Y3HgCd3Ga2 in P-62m by r²SCAN => wavelength of the reflectance dip 720 nm, reflectance R(λ_dip) 51 %
Ti2NiPd6 in Fmmm by r²SCAN => wavelength of the reflectance dip 560 nm, reflectance R(λ_dip) 57 %
TiPd9Zn2 in P4/mmm by r²SCAN => wavelength of the reflectance dip 460 nm, reflectance R(λ_dip) 58 %
Cu4AuSb in F-43m by r²SCAN => wavelength of the reflectance dip 430 nm, reflectance R(λ_dip) 56 %
CaYRhGa in Amm2 by r²SCAN => wavelength of the reflectance dip 440 nm, reflectance R(λ_dip) 49 %
Ba5Ga5Pb in P-6m2 by r²SCAN => wavelength of the reflectance dip 520 nm, reflectance R(λ_dip) 48 %
LaRu in Pnma by r²SCAN => wavelength of the reflectance dip 570 nm, reflectance R(λ_dip) 54 %
Ba2Mg6Ga3 in P-62m by r²SCAN => wavelength of the reflectance dip 550 nm, reflectance R(λ_dip) 46 %
CaY2ScBi4 in P2/m by r2SCAN+rVV10 => wavelength of the reflectance dip 550 nm, reflectance R(λ_dip) 35 %
Ba6PSe2Cl3 in C2/m by r2SCAN+rVV10 => wavelength of the reflectance dip 720 nm, reflectance R(λ_dip) 1 %
Au2Ga2Bi in I4/mmm by r²SCAN => wavelength of the reflectance dip 460 nm, reflectance R(λ_dip) 70 %
Ca2NbPt3Si4 in P-4m2 by r²SCAN => wavelength of the reflectance dip 660 nm, reflectance R(λ_dip) 54 %
Sc6Ru5As in Immm by r²SCAN => wavelength of the reflectance dip 480 nm, reflectance R(λ_dip) 42 %
PtAu2Al6 in Immm by r²SCAN => wavelength of the reflectance dip 460 nm, reflectance R(λ_dip) 13 %
PtRhTe2 in R3m by r2SCAN+rVV10 => wavelength of the reflectance dip 650 nm, reflectance R(λ_dip) 57 %
Sc6In2ON in Fm-3m by r²SCAN => wavelength of the reflectance dip 590 nm, reflectance R(λ_dip) 44 %
La2Y2Pt3 in I213 by r²SCAN => wavelength of the reflectance dip 430 nm, reflectance R(λ_dip) 22 %
TiRh3Zn2 in Cmmm by r²SCAN => wavelength of the reflectance dip 550 nm, reflectance R(λ_dip) 49 %
CaScIn2 in P4/mmm by r²SCAN => wavelength of the reflectance dip 400 nm, reflectance R(λ_dip) 47 %
Rb2Hg7 in P-3m1 by r²SCAN => wavelength of the reflectance dip 650 nm, reflectance R(λ_dip) 26 %
MgAl4 in Immm by r²SCAN => wavelength of the reflectance dip 740 nm, reflectance R(λ_dip) 82 %
Cu3AsO4 in P-43m by r²SCAN => wavelength of the reflectance dip 610 nm, reflectance R(λ_dip) 16 %
ZrTaNbIr in F-43m by r²SCAN => wavelength of the reflectance dip 620 nm, reflectance R(λ_dip) 57 %
NiCrN2 in I-42d by r²SCAN => wavelength of the reflectance dip 620 nm, reflectance R(λ_dip) 45 %